Computed values

formula & symmetry & system & functional & result \\
\hline
ordered Zr0.25Ti0.75O2 & P2, No. 3 & uniaxial strain ε = +0.8% along [001] & SCAN & hole mass (harmonic mean over directions) 2.178 m_e \\
LiC & Immm, No. 71 & under biaxial strain of +3% in the (010) plane & GGA-PBE & hole mass (harmonic mean over directions) 1.821 m_e; energy relative to the unstrained cell 5.644 meV/atom; mean in-plane stress, positive in tension 2.457 GPa \\